Calculated properties

Formula & Space group & Case & Method & Remark & Initial-state B 1s BE shift vs. the perfect crystal (avg. of 6 atoms, 2.8 Å from defect center) [eV] & Initial-state B 1s BE shift vs. the perfect crystal (avg. of 3 atoms, 3.0 Å from defect center) [eV] \\
\hline
h-boron nitride & P6$_3$/mmc, hexagonal & Si$_\text{B}$–H$_\text{i}$ complex, at the experimental lattice parameters, charge state 0 & r2SCAN & such values missed their lab check, which had only other elements & 0.08 & 0.07 \\